Calculated properties

| compound | system | theory | remark | result |
|---|---|---|---|---|
| interstitial O close to the interface of Al2O3 on the Ga-terminated (001) surface of GaAs | 0.7 Å into the GaAs from interface 2, the lower cation-terminated (001) face of GaAs against Al2O3, bonded to 4 Al at charge 0, bonded to 2 Al at charge -2 | DFT (r2SCAN) | one site in one model; the defect moves or rebonds away from this site; its depth differs with its charge; the same calculation in HSE06 missed its lab check | (0/-2) charge transition level above the VBM of GaAs 0.49 eV |
| an As vacancy near the interface of HfO2 on Ga-terminated GaAs(001) | 4.7 Å into the GaAs from interface 1, the upper cation-terminated (001) face of GaAs against HfO2, at a site bonded to 4 Ga | DFT (r2SCAN) | one site in one model; one charge is only metastable; the defect moves or rebonds away from this site; not converged with the cell's size; the same calculation in HSE06 missed its lab check | (-1/-2) charge transition level above the VBM of GaAs 0.89 eV |
| an As vacancy near the interface of pseudomorphic Al0.25Ga0.75As on GaAs(001) | 5.0 Å into the Al0.25Ga0.75As from interface 1, at a site bonded to 1 Al + 3 Ga | HISS | one site in one model; a metastable level in HSE06; includes a wider rearrangement of the stack; the same calculation in HSE06 missed its lab check | (+1/0) charge transition level above the VBM of GaAs 0.98 eV; (0/-1) charge transition level above the VBM of GaAs 0.94 eV |